Computed values

HSE06 predicts that the (101) surface of Nb5Cr4Fe in P4/mmm (9.0 Å film) (remark: doubtful: it includes the strain energy of another functional's geometry) has a surface energy of 2.0 J m⁻².
r2SCAN predicts that the (001) surface plane of monoclinic MoRu₆ intermetallic in C2/m, monoclinic (t_film = 11.9 Å) has a surface energy of 3.0 J m⁻².
PBEsol predicts that the (101̄0) surface plane of hexagonal Zr₃Ir₂PdAl₃ intermetallic in P6̄2m, hexagonal (t_film = 6.2 Å) has a surface energy of 2.3 J m⁻².
PBEsol gives the (110) surface of Y2PtIn in P4/mmm (5.0 Å film) a surface energy of 1.0 J m⁻².
optB88-vdW gives the (100) surface of SrMgPd in Pnma (11.3 Å film) (remark: doubtful: it includes the strain energy of another functional's geometry) a surface energy of 1.0 J m⁻².
HSE06 predicts that the (110) surface plane of Heusler ScPd₂Al in Fm3̄m, cubic (t_film = 6.7 Å) (remark: doubtful: it includes the strain energy of another functional's geometry) has a surface energy of 1.3 J m⁻².
PBEsol predicts that the (10-11) surface of PtPd2Ge4 in R-3m (13.5 Å film) has a surface energy of 0.9 J m⁻².
OFR2 gives the (001) surface plane of orthorhombic In₃Te (indium telluride) in Pnma, orthorhombic (t_film = 9.7 Å) (remark: doubtful: it includes the strain energy of another functional's geometry) a surface energy of 0.3 J m⁻².
r2SCAN+rVV10+SOC gives the (110) surface plane of monoclinic Hf₄ZrC₂N₃ in C2/m, monoclinic (t_film = 9.1 Å) (remark: doubtful: it includes the strain energy of another functional's geometry) a surface energy of 3.6 J m⁻².
vdW-DF-cx predicts that the (100) surface plane of monoclinic Ta₄WC₅ (tantalum tungsten carbide) in C2/m, monoclinic (t_film = 13.5 Å) (remark: doubtful: it includes the strain energy of another functional's geometry) has a surface energy of 3.7 J m⁻².
MACE-MPA-0 (machine-learned potential) predicts that the (110) surface plane of rutile (titanium(IV) oxide) (t_film = 6.5 Å) has a surface energy of 0.2 J m⁻². When TiO2 (rutile, P42/mnm) is measured, the mean surface energy is 2.2 J/m² (surface enthalpy).
MACE-MPA-0 (machine-learned potential) gives the (101̄0) surface plane of hexagonal Ti₂CSb in P6₃/mmc, hexagonal (t_film = 11.1 Å) a surface energy of 1.9 J m⁻².
PBEsol gives the (101̄0) surface plane of rhombohedral YZrP₂ (yttrium zirconium phosphide) in R3̄m, rhombohedral (t_film = 11.0 Å) a surface energy of 2.1 J m⁻².
r2SCAN gives the (100) surface of CaTi2WO8 in C2/m (10.5 Å film) a surface energy of 0.6 J m⁻².
r2SCAN+rVV10 predicts that the (100) surface plane of tetragonal RbKMgH₄ (rubidium potassium magnesium hydride) in I4mm, tetragonal (t_film = 8.1 Å) has a surface energy of 0.4 J m⁻².
BLYP gives the (112̄0) surface plane of rhombohedral Na₄AgCl₅ (sodium silver chloride) in R3̄m, rhombohedral (t_film = 7.9 Å) (remark: doubtful: it includes the strain energy of another functional's geometry) a surface energy of 0.2 J m⁻².
BEEF-vdW gives the (110) surface plane of tetragonal ordered Hf₁.₅Zr₀.₅Rh in P4/mmm, tetragonal (t_film = 6.9 Å) (remark: doubtful: it includes the strain energy of another functional's geometry) a surface energy of 1.8 J m⁻².
MACE-MPA-0 (machine-learned potential) gives the (112̄0) surface plane of trigonal KMnSbI₆ in P312, trigonal (t_film = 11.3 Å) a surface energy of 0.1 J m⁻².
PBEsol predicts that the (001) surface plane of tetragonal TaIr intermetallic in I4₁/amd, tetragonal (t_film = 10.4 Å) has a surface energy of 3.0 J m⁻².
HSE06 gives the (010) surface plane of monoclinic ZrTaW₂C₄ (zirconium tantalum tungsten carbide) in P2₁/m, monoclinic (t_film = 7.8 Å) (remark: doubtful: it includes the strain energy of another functional's geometry) a surface energy of 3.2 J m⁻².
PBEsol gives the (110) surface plane of tetragonal Mg₃Sc₄Al intermetallic in P4/mmm, tetragonal (t_film = 12.3 Å) a surface energy of 1.3 J m⁻².
HSE12s+SOC predicts that the (010) surface plane of monoclinic Cu₂HgSiS₃Se in Cm, monoclinic (t_film = 7.8 Å) (remark: doubtful: it includes the strain energy of another functional's geometry) has a surface energy of 0.4 J m⁻².
r2SCAN predicts that the (010) surface plane of monoclinic Sr₂Bi₂O₂S₃ in C2/m, monoclinic (t_film = 7.9 Å) has a surface energy of 0.6 J m⁻².
PBEsol predicts that the (100) surface plane of tetragonal ordered SnS₀.₂Se₀.₈ in I4/mmm, tetragonal (t_film = 6.3 Å) has a surface energy of 0.5 J m⁻².